compound  case  theory  remark  ΔZPE for co-adsorption of both molecules prior to reaction [eV]
a-Si3N4 with coverages of 4.3 nm⁻² for F and 4.3 nm⁻² for NH  etch step (*N)3SiF + HF(g) + NH3(g) → (*N)2SiF2 + *NH + NH3(g) (HF breaking the Si-N back bond, with NH3 as the proton's relay), Si site, starting coordination 1 F (1.58 Å) + 3 N (1.73, 1.77, 1.80 Å), rupture of the 1.80 Å bond, lateral cell area 1.16 nm²  r2SCAN+rVV10  one patch of a glass that a learned potential made; one site of one small amorphous model; the surface is metastable, as it has a lower form  0.15